DFT results

Task: estimate the PET-OMat-S (machine-learned potential) result for tetragonal Ga4PAs2Sb (P-4m2).
Answer: elastic constant C44 46.62 GPa, Poisson's ratio (Hill average) 0.238, Vickers hardness (empirical estimate) 5.544 GPa, longitudinal speed of sound in a polycrystal 4.658 km/s, transverse speed of sound in a polycrystal 2.731 km/s and elastic Debye temperature 310.3 K

Q: What does GGA-PBEsol give for trigonal CaCd2Sb2 (P-3m1)?
A: The elastic constant C44 is 14.10 GPa, the Poisson's ratio (Hill average) is 0.310, the longitudinal speed of sound in a polycrystal is 3.426 km/s, the transverse speed of sound in a polycrystal is 1.798 km/s and the elastic Debye temperature is 197.4 K.

Task: estimate the HSE result for cubic ScRhPdCd (F-43m).
Answer: density of states within about 0.2 eV of the Fermi level 0.459 states/eV per atom and mean Fermi velocity 4.525 10⁵ m/s

Task: estimate the r²SCAN result for rhombohedral BaLaTe2 (R-3m) (biaxially strained by +1% in the (0001) plane).
Answer: lowest optical phonon at the zone centre (negative if imaginary) 82.45 cm⁻¹